compound  space group  case  theory  energy relative to the unstrained cell [meV/atom]  mean in-plane stress, positive in tension [GPa]
monoclinic ordered GaSc0.5Al1.5N2P  Cm, no. 8  +2% (001) biaxial strain, out-of-plane dimension fixed  DFT-r2SCAN  9.680  5.305